- Pt3Au2 (#164), +3% biaxial strain parallel to (11-20), zero out-of-plane strain: HSE06 calculated band gap 0.00 eV
- Be2Zn3CdSe2Te4 (#5), +2% strain applied along the [100] axis: r²SCAN+SOC calculated band gap 1.57 eV
- ZrTiN2O (Fmm2): SCAN+rVV10 calculated band gap 1.39 eV
- CsRbGeBr4 (#107): LDA calculated band gap 0.88 eV
- WPt5 (P2/m): AM05 calculated band gap 0.00 eV
- Ca2Ir3Si (#166): r²SCAN calculated band gap 0.00 eV
- anti-ReO3 Cu3N: TPSSh calculated band gap 0.68 eV; vs expt.: band gap = 1.75 eV
- NbNi (P4/nmm): HISS calculated band gap 0.00 eV
- Sr2AgO2Br (#166): GW (G0W0 from r²SCAN) calculated band gap 4.53 eV
- C2H3AuClN (P21/m): DD-r²SCANH calculated band gap 5.85 eV
- CaSc2ZrO6 (#146): r²SCAN0 calculated band gap 7.28 eV
- GeSiCSn (P3m1): PBEsol calculated band gap 0.00 eV
- ordered ZrSe1.75S0.25 (#8): optB88-vdW calculated band gap 0.45 eV
- PbSc2RuO6 (#146), +2% biaxial strain parallel to (0001): HSE06 calculated band gap 1.39 eV
- TiRu2Ge (Fm-3m), +1.8% shear strain between [110] and [001]: HSE06 (remark: doubtful) calculated band gap 0.56 eV
- YTlTe2 (#12): PBE0@PBE (remark: doubtful) calculated band gap 1.56 eV
- In3GaN4 (P-43m): r²SCAN calculated band gap 0.28 eV
- Ta3Nb3Pt2 (R32): LAK calculated band gap 0.00 eV
- Sn2TiS2Se4 (#156): LDA calculated band gap 0.17 eV
- HfIrCu (#63), +1.6% biaxial strain parallel to (010): HSE06 calculated band gap 0.00 eV
- KMgBN2 (#119): HSE06 calculated band gap 2.25 eV
- HfNi2As2 (#164): HSE06 calculated band gap 0.00 eV
- SrCaMgPAs (#36), under 1.5 GPa pressure: r²SCAN calculated band gap 1.43 eV
- ScAuGe (#216), -1.6% strain applied along the [111] axis: GW (G0W0 from HSE06) calculated band gap 0.36 eV
- YBS3 (#12): HSE06 calculated band gap 2.39 eV
- Li2Al2Se3Te (#5): DD-PBE0 calculated band gap 3.93 eV
- BaCdOSe (#186): DD-RSH-CAM calculated band gap 3.15 eV
- NiAg2In (I4/mmm), on the lattice of AuAg2In: HISS calculated band gap 0.00 eV
- Ti3Nb3C4N2 (#99): r²SCAN calculated band gap 0.00 eV
- Hg2SbPO4I2 (#6): DD-r²SCANH calculated band gap 2.95 eV
- Hf4GaSi (#97): HISS calculated band gap 0.00 eV
- BeMg3SeTeS2 (#8), +1.6% strain applied along the [010] axis: DD-r²SCANH+SOC calculated band gap 4.15 eV